Simulation summary

| Formula | Symmetry | Theory | K0 [GPa] |
|---|---|---|---|
| tetragonal Yb₄H₄Br₃Cl | I4mm | DFT-PBEsol | 22 |